According to r2SCAN, Ti diffusing by the vacancy mechanism in Nb4N3 (space group I4/mmm, No. 139) (Nb-substitutional, in a pair with V_Nb, rich limits at Δμi = 0 or zero vacancy formation energy, whichever is reached first, without other compounds) (remark: this method missed its lab check; diffusion in real samples may be far faster) has an activation energy of diffusion with equilibrium vacancies (Nb-rich) of 5.17 eV and an activation energy of diffusion with equilibrium vacancies (N-rich) of 3.54 eV.
According to optB86b-vdW on r2SCAN geometries, Ru migration by the vacancy mechanism in Mo3Si (space group Pm-3n) (on Mo's site, paired with a vacancy of Mo, rich limits set by the pure elements or spontaneous vacancies, ignoring other compounds) (remark: the same calculation in r2SCAN missed its lab check; an upper bound; diffusion in real samples may be far faster) has an activation energy of diffusion with equilibrium vacancies (Mo-rich) of 4.57 eV and an activation energy of diffusion with equilibrium vacancies (Si-rich) of 4.16 eV.
At the RPBE on r2SCAN geometries level, K diffusing by the vacancy mechanism in titanium diboride (TiB2) (space group P6/mmm, No. 191) (Ti-substitutional, in a pair with V_Ti, rich limits at Δμi = 0 or zero vacancy formation energy, whichever is reached first, without other compounds) (remark: the same calculation in r2SCAN missed its lab check; may not be converged with the cell's size; diffusion in real samples may be far faster) shows an activation energy of diffusion with equilibrium vacancies (Ti-rich) of 10.07 eV and an activation energy of diffusion with equilibrium vacancies (B-rich) of 6.96 eV.
At the r2SCAN level, Li migration by the vacancy mechanism in IrO2 (space group P42/mnm) (on Ir's site, paired with a vacancy of Ir, rich limits set by the pure elements or spontaneous vacancies, ignoring other compounds) (remark: this method missed its lab check; a structure wasn't relaxed in its final electronic state; diffusion in real samples may be far faster) shows an activation energy of diffusion with equilibrium vacancies (Ir-rich) of 8.14 eV and an activation energy of diffusion with equilibrium vacancies (O-rich) of 5.29 eV.
According to optB86b-vdW on r2SCAN geometries, Rh diffusing by the vacancy mechanism in Ti2AlN (space group P6_3/mmc, No. 194) (on the Al sublattice, in a pair with one Al vacancy) (remark: the same calculation in r2SCAN missed its lab check; diffusion in real samples may be far faster) has an activation energy of diffusion with equilibrium vacancies (against bulk Al) of 3.97 eV.
According to PBEsol on r2SCAN geometries, Bi migration by the vacancy mechanism in RhAl (space group Pm-3m) (on Rh's site, paired with a vacancy of Rh, rich limits set by the pure elements or spontaneous vacancies, ignoring other compounds) (remark: the same calculation in r2SCAN missed its lab check; may not be converged with the cell's size; an upper bound; diffusion in real samples may be far faster) has an activation energy of diffusion with equilibrium vacancies (Rh-rich) of 4.91 eV and an activation energy of diffusion with equilibrium vacancies (Al-rich) of 2.98 eV.
According to r2SCAN, Co migration by the vacancy mechanism in Ru2Al3 (space group I4/mmm) (on Al's site, paired with a vacancy of Al, rich limits set by the pure elements or spontaneous vacancies, ignoring other compounds) (remark: this method missed its lab check; an upper bound; diffusion in real samples may be far faster) has an activation energy of diffusion with equilibrium vacancies (Ru-rich) of 2.91 eV and an activation energy of diffusion with equilibrium vacancies (Al-rich) of 4.19 eV.
At the PBEsol on r2SCAN geometries level, K diffusing by the vacancy mechanism in zirconium diboride (ZrB2) (space group P6/mmm, No. 191) (Zr-substitutional, in a pair with V_Zr, rich limits at Δμi = 0 or zero vacancy formation energy, whichever is reached first, without other compounds) (remark: the same calculation in r2SCAN missed its lab check; may not be converged with the cell's size; diffusion in real samples may be far faster) shows an activation energy of diffusion with equilibrium vacancies (Zr-rich) of 11.09 eV and an activation energy of diffusion with equilibrium vacancies (B-rich) of 7.85 eV.